Sr2Ag2In (C2/c) was studied in r2SCAN+D4 (remark: doubtful: it includes the strain energy of another functional's geometry), where its E_form equals -0.37 eV atom⁻¹.

CrAsTe (Pca21) was studied in PET-OMat-S (machine-learned potential), where its E_form equals -0.14 eV atom⁻¹.

SmScSi (I4/mmm) was studied in MACE-MPA-0 (machine-learned potential), where its E_form equals -0.64 eV atom⁻¹.

Within HSE06, CoCu5Sn6 (R-3) (remark: doubtful: it includes the strain energy of another functional's geometry) is found to have an E_form of 0.03 eV atom⁻¹.

TaVFe2P2 (Pmn21) was studied in optB86b-vdW (remark: doubtful: it includes the strain energy of another functional's geometry), where its E_form equals -0.86 eV atom⁻¹.

Sr4NiO6 (R-3c) was studied in LDA (remark: doubtful: it includes the strain energy of another functional's geometry), where its E_form equals -2.57 eV atom⁻¹.

AuInBi (R-3m) was studied in HSE06 (remark: doubtful: it includes the strain energy of another functional's geometry), where its E_form equals -0.13 eV atom⁻¹.

TaNbNi2Si2 (Pmn2_1) was studied in HSE06, where its E_form equals -0.78 eV atom⁻¹.

ScGe2Sb3Te8 (Cm) was studied in r2SCAN (remark: doubtful: it includes the strain energy of another functional's geometry), where its E_form equals -0.14 eV atom⁻¹.

TiAg2Al9 (P4/mmm) was studied in SevenNet-l3i5 (machine-learned potential), where its E_form equals -0.11 eV atom⁻¹.

A nanosheet of Hf2Sn2PtSe10 (Cm) (layer number N = 1) was studied in rev-vdW-DF2 (remark: doubtful: it includes the strain energy of another functional's geometry), where its E_form equals -0.64 eV atom⁻¹.

KGaTe2 (I-42d) was studied in HSE06, where its E_form equals -0.79 eV atom⁻¹.

Ba4SrCa2 (R-3m) was studied in OFR2 (remark: doubtful: it includes the strain energy of another functional's geometry), where its E_form equals 0.02 eV atom⁻¹.

InGa2Al2P5 (I-4m2) was studied in LDA (remark: doubtful: it includes the strain energy of another functional's geometry), where its E_form equals -0.45 eV atom⁻¹.

KCl2 (C2/m) was studied in r2SCAN, where its E_form equals -1.52 eV atom⁻¹.

Within r2SCAN+rVV10, VMo2CrN4 (P3m1) is found to have an E_form of -0.79 eV atom⁻¹.